Simulation summary

w-AlN, S–Sc defect pair (S_N–Sc_Al), charge 0, spin 1/2, about Cs symmetry, nucleus: Al with 3 N at 1.85 to 1.87 Å and 1 S at 2.19 Å, 3.71 Å from the atom with the most spin, mean of 2 alike; DD-PBE0 on HSE06 geometries; quadrupole coupling eQVzz/h of ²⁷Al 10.5 MHz; net spin on the atom (in its Voronoi cell) 0.009 electrons
α-Al2O3 [R-3c], C on O's site next to Ca on Al's site, charge -1, spin 1, about C1 symmetry, nucleus: Al with 5 O at 1.87 to 2.03 Å and 1 C at 1.91 Å, 1.91 Å from the atom with the most spin; PBEsol on HSE06 geometries; quadrupole coupling eQVzz/h of ²⁷Al -13.1 MHz; net spin on the atom (in its Voronoi cell) 0.012 electrons